Simulation summary

beta-silicon nitride, Ti-H pair (Ti_{Si}–H_{i}), charge 0, spin 1/2, about Cs symmetry, nucleus: Si with 4 N at 1.67 to 1.75 Å, 3.02 Å from the atom with the most spin, mean of 2 alike | PBEsol on HSE06 geometries (remark: the isotropic part lacks core polarization) | A_iso(²⁹Si): -25.3 MHz | anisotropic ²⁹Si hyperfine constant b (A∥ = a + 2b): -1.58 MHz
silicon, substitutional S dopant (S_{Si}), charge +1, spin 1/2, about C3v symmetry, nucleus: Si with 4 Si at 2.35 to 2.37 Å, 3.76 Å from the atom with the most spin, mean of 6 alike | HSE06 (remark: the isotropic part lacks core polarization) | A_iso(²⁹Si): -9.63 MHz | anisotropic ²⁹Si hyperfine constant b (A∥ = a + 2b): -0.59 MHz
4H-silicon carbide [P63mc], B-B pair (B_{C}–B_{C}), 4H polytype, charge -1, spin 1/2, on the quasi-cubic site of C and the quasi-cubic site of C, about Cs symmetry, nucleus: Si with 4 C at 1.88 to 1.89 Å, 4.78 Å from the atom with the most spin, mean of 2 alike | r2SCAN on HSE06 geometries (remark: the isotropic part lacks core polarization) | A_iso(²⁹Si): -6.38 MHz | anisotropic ²⁹Si hyperfine constant b (A∥ = a + 2b): -1.66 MHz
quartz (silica) [P3221], F-F pair (F_{O}–F_{O}), charge +1, spin 1/2, about C1 symmetry, nucleus: Si with 3 O at 1.59 to 1.60 Å, with the most spin | DD-PBE0 on HSE06 geometries (remark: this charge is never the stable one; the isotropic part lacks core polarization) | A_iso(²⁹Si): -520 MHz | anisotropic ²⁹Si hyperfine constant b (A∥ = a + 2b): -37.5 MHz